Calculated properties

When near-interface oxygen vacancy in a-SiO₂/a-InGaZnO₄ (1.3 Å into the amorphous InGaZnO4 from interface 1) is calculated with TASK (remark: one site in one model; the glass itself may hold the carrier; a lower structure may be missing; the same calculation in HSE06 missed its lab check), the transition level above valence band of amorphous InGaZnO4 (+2/0) is 2.00 eV.
We ran PBE0-D3(BJ)//ωB97X-D3(BJ) on gaseous CoF2(NH2) (name: amidodifluorocobalt) (remark: not checked against measurements; a structure keeps a stray imaginary mode) and found that its adiabatic electron affinity is 2.66 eV.
When an ordered monolayer of the phosphonic acid C12H11O3P (R-PO(OH)2 → RPO3H* + ½ H2, R = biphenyl-4-yl) on bare Cu(100) is calculated with optB88-vdW on rev-vdW-DF2 geometries (remark: this kind of calculation missed its lab check; at one density or more, a proton has passed between the heads, so the equation gives their average form), the packing density with the lowest energy per molecule (out of 3.94, 4.51 and 5.26) is 3.94 molecules/nm².
When interstitial-type H defect in an electrode/dielectric/electrode stack of Ru(0001) and amorphous HfO₂ (1.1 Å from the electrode's outer plane at interface 1, 10.5×10¹³ per cm²) is calculated with HSE06 (remark: one site in one model; run without spin), the number of Bader electrons that the electrode gains from the defect is -0.22 and the Bader charge of the H atom is -0.24 e.